DFT results

| compound | symmetry | method | remark | E_form [eV/atom] |
|---|---|---|---|---|
| GaY5N6 (gallium yttrium nitride) | P-6m2, #187 | PW91 | doubtful: it includes the strain energy of another functional's geometry | -1.4 |